First-principles data

amorphous SiO2 with 4.1 Si-CH3 per nm², Cl atom (bonded to Si of the surface) of reacted ZrCl4 (split into Cl3Zr (on O) and Cl (on Si)), coverage 0.69 per nm²
functional: r2SCAN ΔSCF on r2SCAN+rVV10 geometries
remark: not checked against measurements; one small patch, and a learned potential made the glass; other products may be lower
core-level Cl 2p3/2 binding-energy shift (relative to Cl bonded to Zr in gaseous ZrCl4): -1.29 eV
initial-state part of the Cl 2p3/2 shift (relative to Cl bonded to Zr in gaseous ZrCl4): -0.91 eV
final-state (screening) part of the Cl 2p3/2 shift (relative to Cl bonded to Zr in gaseous ZrCl4): -0.38 eV

bare Ru(0001), Cl atom (bonded to Ti, and to 2 Ru of the surface; one of 2 alike) of intact adsorbed TiCl4, coverage 0.99 per nm²
functional: RPBE ΔSCF on r2SCAN+rVV10 geometries
remark: not checked against measurements
core-level Cl 2p3/2 binding-energy shift (relative to Cl bonded to Ti in gaseous TiCl4, after adding the adsorbate-free surface's work function): -2.09 eV

amorphous Al2O3 with 7.2 OH per nm², Cl atom (bonded to Ta; accepting an H bond from O; one of 4 alike) of intact adsorbed TaCl5, coverage 0.90 per nm²
functional: r2SCAN ΔSCF on r2SCAN+rVV10 geometries
remark: not checked against measurements; one small patch, and a learned potential made the glass; the surface is metastable, as it has a lower form; a bond of the surface opens
core-level Cl 2p3/2 binding-energy shift (relative to Cl bonded to Ta in gaseous TaCl5, 2.27 Å from its heavy neighbour): -2.98 eV
initial-state part of the Cl 2p3/2 shift (relative to Cl bonded to Ta in gaseous TaCl5, 2.27 Å from its heavy neighbour): -2.22 eV
final-state (screening) part of the Cl 2p3/2 shift (relative to Cl bonded to Ta in gaseous TaCl5, 2.27 Å from its heavy neighbour): -0.76 eV